The (100) surface plane of tetragonal As1 P1 U1 (space group No. 129) (As1 P1 U1 termination above As1 P1 U1) was studied in DFT-r2SCAN, where its work function equals 4.05 eV.

The (010) surface plane of triclinic Chevrel phase EuMo6S8 (Eu termination above S) was studied in DFT-r2SCAN, where its work function equals 2.60 eV.

The (001) surface plane of orthorhombic As1 Co2 N1 Y1 (space group No. 63) (half a plane of YAs termination above Co) was studied in DFT-r2SCAN, where its work function equals 3.46 eV.

Within DFT-r2SCAN, the (111) surface of half-Heusler MgPdSb (space group F-43m) (ending in Mg over Pd) is found to have a work function of 3.00 eV.

Within DFT-r2SCAN, the (011) surface of SrAg2 (space group Imma) (ending in Ag over SrAg) is found to have a work function of 3.28 eV.

The (100) surface plane of cubic Ga1 Ge1 Ni1 (space group No. 216) (GaGe termination above Ni) was studied in DFT-r2SCAN, where its work function equals 4.58 eV.

Within DFT-r2SCAN, the (001) surface of HfZrAu (space group I4mm) (ending in Zr over Hf) is found to have a work function of 3.81 eV.

The (001) surface plane of orthorhombic Sc3 Te1 (space group No. 63) (ScTe termination above Sc) was studied in DFT-r2SCAN, where its work function equals 3.22 eV.

Within DFT-r2SCAN, the (111) surface of EuPdH3 (space group Pm-3m) (ending in Pd over EuH3) is found to have a work function of 2.95 eV.

The (111) surface of MgPd2Cu (space group Fm-3m) (ending in half a plane of Mg over Pd) was studied in DFT-r2SCAN, where its work function equals 3.74 eV.

The (21-30) surface plane of hexagonal Ni20 P13 Y6 (space group No. 174) (YNiP termination above NiP and P) was studied in DFT-r2SCAN, where its work function equals 4.19 eV.

The (0001) surface plane of rhombohedral Co3 Sn2 Zr2 (space group No. 160) (Zr termination above Co and Sn) was studied in DFT-r2SCAN, where its work function equals 2.87 eV.

Within DFT-r2SCAN, the (101) surface of Y2Co2Cu (space group Immm) (ending in Cu over Y) is found to have a work function of 3.29 eV.

The (401) surface of V12O29 (space group C2/m) (ending in O (out of VO) over O, V (out of VO) and O) was studied in DFT-r2SCAN, where its work function equals 6.54 eV.

Within DFT-r2SCAN, the (10-10) surface plane of NiAs-type MnSb (space group No. 194) (Sb termination above 2 Mn) is found to have a work function of 4.64 eV.

The (0001) surface of Ca2NiAl3 (space group P63/mmc) (ending in Ca over 3 Al) was studied in DFT-r2SCAN, where its work function equals 1.61 eV.

Within DFT-r2SCAN, the (001) surface of Y2Ir5B4 (space group Fmmm) (ending in 3 Ir over YB2) is found to have a work function of 4.85 eV.

The (111) surface plane of cubic Al20 Pr1 V2 (space group No. 227) (3 Al termination above 3 Al and 6 Al) was studied in DFT-r2SCAN, where its work function equals 4.47 eV.

The (210) surface plane of tetragonal Se4 Ta1 (space group No. 124) (Se termination above Se, Se and Se) was studied in DFT-r2SCAN, where its work function equals 4.47 eV.

Within DFT-r2SCAN, the (11-20) surface plane of hexagonal Al6 Co1 Si2 (space group No. 189) (Al termination above 2 Al, Al and CoSi2) is found to have a work function of 3.98 eV.

The (111) surface plane of orthorhombic Mg6 Pd1 (space group No. 63) (Mg termination above Mg and Mg) was studied in DFT-r2SCAN, where its work function equals 3.77 eV.

Within DFT-r2SCAN, the (11-21) surface of Zr3CoNiIrAl3 (space group P-6) (ending in CoIr over 2 Zr) is found to have a work function of 4.16 eV.

Within DFT-r2SCAN, the (110) surface plane of cubic In1 N1 Ni3 (space group No. 221) (half a plane of Ni termination above NiInN) is found to have a work function of 4.71 eV.

The (10-11) surface of Hf6InN (space group R-3) (ending in In over Hf) was studied in DFT-r2SCAN, where its work function equals 4.21 eV.